{"compound": "otherwise Cl-covered Si(001)-2×1", "system": "reaction Br* + H* → HBr(g) (recombinative desorption) at the two atoms of one dimer (Si-Br and Si-H), 2.36 nm² cell", "method": "r2SCAN+rVV10", "remark": "its k-points omit Γ, so the gap may be too wide; the saddle may be that of another motion", "calculated band gap E_g of the thin slab with surface states at the transition-state geometry [eV]": 1.46}
{"compound": "amorphous SiO2 with 1.4 free OH per nm²", "system": "etch step (*O)3Si(OH) + HCl(g) → (*O)3SiCl + H2O(g) (HCl replacing OH), at the Si that starts bonded to O at 1.62, O at 1.63, O at 1.65 and O at 1.66 Å, whose 1.62 Å bond breaks, 1.45 nm² cell", "method": "r2SCAN+rVV10", "remark": "one patch of a glass that a learned potential made; one site of one small amorphous model; the surface is metastable, as it has a lower form", "calculated pre-reaction bandgap of the thin slab with surface states [eV]": 5.78, "calculated electronic gap of the thin product slab (surface states included, no gas-phase products present) [eV]": 5.79}
{"compound": "β-phase Si3N4 (0001) surface functionalized with NH2 at 6.0 groups/nm² and NH at 6.0 groups/nm²", "system": "etch step (*N)2(*NH)HfF + HF(g) + H2O(g) → (*N)2HfF2···*NH2 + H2O(g) (HF adding across the Hf-N back bond (to *NH), with H2O as the proton's relay; Hf in place of the reacting Si atom; the site also has a dative bond to *NH), simulation cell of 1.50 nm²", "method": "r2SCAN+rVV10", "calculated pre-reaction bandgap of the thin slab with surface states [eV]": 3.85, "calculated electronic gap of the thin product slab (surface states included, no gas-phase products present) [eV]": 3.99}